Calculated properties

Task: estimate the PET-OMAD-S (machine-learned potential) result for TiVCN (R3m).
Answer: volume 9.1 Å³/atom